Calculated properties

Calculations on the reaction O-H* + Ru(chd)(CO)3 → O-Ru(CO)3(chd·H)* (Ru(chd)(CO)3 = tricarbonyl(1,3-cyclohexadiene)ruthenium) at a full inhibitor layer of trimethoxy(propyl)silane (bound by Si(nPr)(OMe)3 + H* → SiC5H13O2* + CH4O; 2.8 per nm²), less one molecule per cell, on amorphous SiO2 with 4.1 OH per nm² (1.45 nm² cell) with HSE06-D3(BJ)//r²SCAN+rVV10 (remark: not checked against measurements; one patch of a glass that a learned potential made; the slab has a lower form) yield a transition-state level, with the zero of energy at the separated reactants of 1.08 eV, a barrier height measured from the adsorbed state of 1.85 eV, an inhibitor-induced shift in transition-state energy (inhibited minus uninhibited surface, each at its best site) of 1.22 eV and a reaction energy with the products still adsorbed, referenced to the separated reactants of 0.86 eV.

With r²SCAN+rVV10, we obtain for the reaction Hf(OtBu)4 → C16H35HfO4* + H* (by C-H scission; Hf(OtBu)4 = tetrakis(tert-butoxo)hafnium) at a full inhibitor layer of 3-hexyne (bound by hexyne → C6H9* + ½ H2; 3.2 per nm²), less one molecule per cell, on clean Ru(0001) (1.57 nm² surface unit cell) (remark: not checked against measurements) a transition-state level, with the zero of energy at the separated reactants of 0.61 eV, a barrier height measured from the adsorbed state of 1.50 eV, an inhibitor-induced shift in transition-state energy (inhibited minus uninhibited surface, each at its best site) of 2.92 eV and a reaction energy with the products still adsorbed, referenced to the separated reactants of -0.27 eV.